r2SCAN meta-GGA predicts that LaLuSb2 (P4/mmm) has a K_0 of 59 GPa.
r2SCAN meta-GGA gives PtTi3 (Cmcm) a K_0 of 136 GPa.
MACE-MPA-0 (machine-learned potential) predicts that Ge2NiPtZr2 (R3m) has a K_0 of 161 GPa.
PET-OMat-S (machine-learned potential) gives CMn2Sb (P6_3/mmc) a K_0 of 112 GPa.
DFT (PBEsol) predicts that Sr2Pd3ZnGa4 (P-4m2) (on the lattice of Sr2Au3ZnGa4) has a K_0 of 63 GPa.
MACE-MPA-0 (machine-learned potential) predicts that ScCr5 (C2/m) (on the lattice of ScMo5) has a K_0 of 18 GPa.
r2SCAN meta-GGA predicts that Sc2NiAl3 (R-3m) has a K_0 of 108 GPa.
PET-OMAD-S+D3(BJ) (machine-learned potential) gives H3Se2 (P1) a K_0 of 13 GPa.
DFT (PBEsol) gives Ga2InO6Sc (Imm2) a K_0 of 190 GPa.
GAM predicts that La2MgS6Si (R-3) has a K_0 of 56 GPa.
MACE-MPA-0 (machine-learned potential) predicts that Ni2Ti (Fd-3m) has a K_0 of 178 GPa.
MACE-MPA-0 (machine-learned potential) gives AlCoIrTi (P4_222) a K_0 of 200 GPa.
DFT (PBEsol) gives AuSc2 (I4/mmm) a K_0 of 78 GPa.
DFT (PBEsol) predicts that GeIr (F-43m) has a K_0 of 138 GPa.
SevenNet-0 (machine-learned potential) predicts that Ti5CrN6 (C2/m) (remark: not the ground state) has a K_0 of 255 GPa.
DFT (PBEsol) gives cubic Cl6Cs2CuSb a K_0 of 37 GPa.